First-principles data

reaction Ru(EtCp)(dmpd)* → Ru(EtCp)* + dmpd* on Ru(10-15) precovered with 5.9 CO per nm², 1.69 nm² cell, dmpd: 2,4-dimethylpentadienyl; optB88-vdW//rev-vdW-DF2 (remark: the same calculation in rev-vdW-DF2 missed its lab check on clean surfaces' barriers; the barrier may be too high, as the path starts above the reactants' lowest state; any barrier to entering the layer is left out; only an estimate, as no saddle converged); saddle-point energy with respect to the gaseous reactant -3.37 eV
the reaction RhCl(PF3)2* → RhCl(PF3)* + PF3* on Rh(111) precovered with 6.4 CH3 per nm², 1.57 nm² cell; optB88-vdW//rev-vdW-DF2 (remark: the same calculation in rev-vdW-DF2 missed its lab check on clean surfaces' barriers; the barrier may be too high, as the path starts above the reactants' lowest state; any barrier to entering the layer is left out); saddle-point energy with respect to the gaseous reactant -2.23 eV
elementary step MoO2Br2* → MoOBr2* + O* on B-covered Mo(321) with 16.2 preadsorbed B atoms per nm², 1.11 nm² of surface per periodic cell; RPBE//rev-vdW-DF2 (remark: the barrier may be too high, as the path starts above the reactants' lowest state; the surface itself rearranges; the layer rearranges into a higher form than its reference, and a lower one may exist; the search may have missed a lower arrangement of the layer; a lower path, on which other bonds change too, may exist; further bonds break past the saddle); saddle-point energy with respect to the gaseous reactant -0.50 eV; difference in gas-referenced transition-state energy between the covered and clean surfaces (covered − clean) 3.69 eV